{"compound": "KRhF6", "space_group": "R-3m", "method": "BLYP", "remark": "doubtful: it includes the strain energy of another functional's geometry", "ΔHf [eV atom⁻¹]": -2.0}
{"compound": "orthorhombic Cu2SnTe3", "space_group": "Imm2", "method": "r²SCAN", "ΔHf [eV atom⁻¹]": -0.2, "expt.": "Cu2SnTe3 (phase not stated): formation enthalpy = -118.7 kJ/mol (298 K, EMF)"}
{"compound": "tetragonal Ge2Si5C", "space_group": "I-4", "method": "HSE", "ΔHf [eV atom⁻¹]": 0.1}
{"compound": "tetragonal TaNb4Ge3", "space_group": "I4/mcm", "method": "r2SCAN+D3(BJ)", "ΔHf [eV atom⁻¹]": -0.6}
{"compound": "monoclinic BiSbSeTe2", "space_group": "Cm", "system": "two-dimensional crystal, 1 layer", "method": "rVV10", "ΔHf [eV atom⁻¹]": -0.2}
{"compound": "tetragonal Fe3PtNi3", "space_group": "I4mm", "method": "r²SCAN", "ΔHf [eV atom⁻¹]": -0.1}
{"compound": "tetragonal Cs4TlCl5", "space_group": "I4", "method": "r²SCAN", "ΔHf [eV atom⁻¹]": -2.0}
{"compound": "Ti4In5AgAl6", "space_group": "Fmmm", "method": "r²SCAN", "ΔHf [eV atom⁻¹]": -0.2}
{"compound": "monoclinic NbTi2SnS8", "space_group": "C2", "method": "rVV10", "ΔHf [eV atom⁻¹]": -1.1}
{"compound": "rock-salt ZrN", "method": "OFR2", "ΔHf [eV atom⁻¹]": -2.0, "expt.": "formation enthalpy = -87 kcal/mol (298 K)"}
{"compound": "HfZr3S8", "space_group": "P2/m", "method": "MACE-MPA-0+D3(BJ) (machine-learned potential)", "ΔHf [eV atom⁻¹]": -1.7}
{"compound": "trigonal HfTi2Te6", "space_group": "P-31c", "method": "rev-vdW-DF2", "ΔHf [eV atom⁻¹]": -0.7}
{"compound": "tetragonal CaIrCoSi2", "space_group": "I-4m2", "method": "GGA-PBEsol", "ΔHf [eV atom⁻¹]": -0.8}
{"compound": "orthorhombic MgHg2Te3", "space_group": "Cmc2_1", "method": "GGA-PBEsol", "ΔHf [eV atom⁻¹]": -0.4}
{"compound": "monoclinic Sc4FeCoSi2Ge2", "space_group": "Cm", "method": "HSE", "ΔHf [eV atom⁻¹]": -0.7}
{"compound": "rhombohedral NaRhSe2", "space_group": "R-3m", "method": "PET-OMat-S (machine-learned potential)", "ΔHf [eV atom⁻¹]": -0.7}
{"compound": "trigonal V2Ru", "space_group": "P-3m1", "method": "MACE-MPA-0 (machine-learned potential)", "ΔHf [eV atom⁻¹]": -0.3}
{"compound": "tetragonal Ca4CuAg3Te4F4", "space_group": "I-42m", "method": "PET-MAD-S 1.6+D3(BJ) (machine-learned potential)", "ΔHf [eV atom⁻¹]": -2.1}
{"compound": "monoclinic Al3TeSe3", "space_group": "Pm", "method": "PET-OMat-S (machine-learned potential)", "remark": "doubtful: it includes the strain energy of another functional's geometry", "ΔHf [eV atom⁻¹]": -0.6}
{"compound": "monoclinic CsCo3O6", "space_group": "C2/m", "method": "r2SCAN+rVV10", "remark": "doubtful: it includes the strain energy of another functional's geometry", "ΔHf [eV atom⁻¹]": -1.4}
{"compound": "orthorhombic Ti2Cr2CuTe8", "space_group": "Imm2", "method": "HSE", "ΔHf [eV atom⁻¹]": -0.6}
{"compound": "monoclinic PbSnS2", "space_group": "P2_1/c", "system": "two-dimensional crystal, 1 layer", "method": "BEEF-vdW", "remark": "doubtful: it includes the strain energy of another functional's geometry", "ΔHf [eV atom⁻¹]": -0.5}
{"compound": "monoclinic ordered Rb0.2K0.8F", "space_group": "C2/m", "method": "MS0", "remark": "doubtful: it includes the strain energy of another functional's geometry", "ΔHf [eV atom⁻¹]": -2.8}
{"compound": "trigonal Mg2Ag3In", "space_group": "P-3m1", "method": "r²SCAN", "ΔHf [eV atom⁻¹]": -0.2}